Simulation summary

Compound & Case & Functional & Remark & Result \\
\hline
otherwise clean InP(001) with the (2×4) mixed-dimer reconstruction & reaction AsH2C(CH3)3(g) + CH3* → AsHC(CH3)3* + CH4(g) (exchange with a surface group; the molecule's H atom bonds to the surface group's C atom, and the rest of the molecule stays on the surface) at a surface In atom, neighbouring P atom carrying H, lateral cell area 2.77 nm² & rev-vdW-DF2//r2SCAN+rVV10 & not checked against measurements; a higher saddle may lie on the way; the barrier may be largely the molecule's release from another site & activation energy with respect to the adsorbed reactant 1.64 eV; saddle-point energy relative to the separated reactants 0.92 eV; reverse activation energy from the adsorbed products 2.20 eV; overall activation energy, largest rise from any state to a later one, with desorption included 1.64 eV \\
methylated amorphous SiO2 with 2.8 Si-CH3/nm² and 1.4 OH/nm² (model of SiOCH) & reaction OH* + EtSH → SEt* + H2O (EtSH = ethanethiol), lateral cell area: 1.45 nm² & rev-vdW-DF2//r2SCAN+rVV10 & r2SCAN+rVV10 missed its lab check on barriers; one patch of a glass that a learned potential made; the slab may have a lower form & energy barrier with respect to the adsorbed state 1.60 eV; ETS − E(separated reactants) 0.99 eV \\
bare Ge(100) with tilted surface dimers in a p(2×2) arrangement & etch step CHF3(g) → CHF2 (on 1 Ge) + F (on 1 Ge) (CHF3 breaking its C-F bond), lateral cell area of 1.28 nm² & RPBE//r2SCAN+rVV10 & not checked against measurements & reaction barrier with respect to the adsorbed reactant 1.21 eV; transition-state energy vs. reactants at infinite separation 1.39 eV; reverse activation energy 2.13 eV; effective barrier, defined as the largest rise from any state to a later state 1.39 eV \\
Si(100)-(2×1), with one Cl on each dimer atom & etch step (*Si)2GeCl2 + Cl2(g) → (*Si)GeCl3 + *SiCl (Cl2 breaking the Ge-Si back bond; once the site has reacted with 1 Cl2; Ge in place of the reacting Si atom), 1.18 nm² cell & HSE06-D3(BJ)//r2SCAN+rVV10 & r2SCAN+rVV10 missed its lab check on barriers; a lower path may exist; includes the strain of a crowded layer & reaction barrier with respect to the adsorbed reactant 0.70 eV; transition-state energy vs. reactants at infinite separation 0.51 eV; reverse activation energy 2.77 eV; effective barrier, defined as the largest rise from any state to a later state 0.70 eV \\
clean germanium (001) surface with a 2×1 reconstruction & reaction GeH4(g) → GeH3* + H* (dissociative adsorption; GeH3 goes to the Ge atom and H to the Ga atom) at the two atoms of one dimer (bare Ge and bare Ga), 2.56 nm² slab cell & RPBE//r2SCAN+rVV10 & r2SCAN+rVV10 missed its lab check on barriers; a lower path may exist & activation energy with respect to the adsorbed reactant 0.80 eV; saddle-point energy relative to the separated reactants 0.92 eV; reverse activation energy 1.41 eV; energetic span of the reaction path (largest rise from any state to a later one) 0.92 eV \\
pristine bixbyite In2O3(111) surface & ligand transfer O* + Hacac → O-H* + acac*, which hands acac to a top In atom (originally bonded to 5 O), lateral cell area of 1.78 nm² & rev-vdW-DF2//r2SCAN+rVV10 & not checked against measurements & reaction barrier with respect to the adsorbed reactant 0.27 eV; transition-state energy vs. reactants at infinite separation -0.85 eV; reverse activation energy 0.45 eV; effective barrier, defined as the largest rise from any state to a later state 0.27 eV \\
pristine amorphous HfO2 surface & etch step *Hf + *OH + HF(g) → *Hf-F + H2O(g) (HF turning OH into H2O; once the site has reacted with 1 HF), lateral cell area of 1.19 nm² & r2SCAN+rVV10 & not checked against measurements; one patch of a glass that a learned potential made & reaction barrier with respect to the adsorbed reactant 0.16 eV; transition-state energy vs. reactants at infinite separation -0.41 eV; reverse activation energy from the adsorbed products 0.22 eV; overall energy barrier, desorption included (largest energy rise from any state to any later state) 0.52 eV \\
otherwise H-terminated GaN(0001) & reaction In(CH3)3(g) + NH2* → NH(In(CH3)2)* + CH4(g) (exchange with a surface group; the two bonds swap partners) at a surface Ga atom, H on 3 of every 4 surface atoms, including a neighbouring Ga, 1.05 nm² slab cell & ωB97M-V//r2SCAN+rVV10 & not checked against measurements; a higher saddle may lie on the way; the saddle covers only a later part of the step; the surface rearranged as it relaxed & transition-state energy relative to an intermediate 2.00 eV; saddle-point energy relative to the separated reactants -0.86 eV; reverse reaction barrier measured from an intermediate 0.77 eV; overall activation energy, largest rise from any state to a later one, with desorption included 2.00 eV \\